Computed values

Crystal & Symmetry & Case & Method & Result & experiment \\
\hline
AlB2-type magnesium diboride & P6/mmm, No. 191 & at 5 gigapascals & DFT (LDA) & min. optical phonon freq. at Γ (imag. as negative) 367.3 cm-1 & - \\
hcp zirconium & - & at 4 gigapascals & DFT (r2SCAN) & min. optical phonon freq. at Γ (imag. as negative) 84.80 cm-1; phonon resistivity ρ$_{ph}$ perpendicular to c at T = 300 K 44.15 μΩ·cm; phonon resistivity ρ$_{ph}$ parallel to c at T = 300 K 36.26 μΩ·cm; λ 0.574; 300 K electron mean free path 3.893 nm & Zr (hcp, P63/mmc) at ambient pressure: electron–phonon coupling constant = 0.41; Zr (hexagonal, P63/mmc) at ambient pressure: resistivity = 40 μΩ cm (273 K); Zr (α hcp, P63/mmc) at ambient pressure: resistivity = 40 μΩ cm \\
CuIn2 & I4/mcm & on the lattice of AgIn2 & DFT (PBEsol) & min. optical phonon freq. at Γ (imag. as negative) 42.43 cm-1; phonon resistivity ρ$_{ph}$ perpendicular to c at T = 300 K 16.12 μΩ·cm; phonon resistivity ρ$_{ph}$ parallel to c at T = 300 K 17.90 μΩ·cm; λ 1.010; 300 K electron mean free path 5.646 nm & - \\
AlB2-type ScB2 & P6/mmm & +1.6% biaxial strain in the (10-10) plane & DFT (PBEsol) & min. optical phonon freq. at Γ (imag. as negative) 404.3 cm-1; λ 0.316; 300 K electron mean free path 12.52 nm & - \\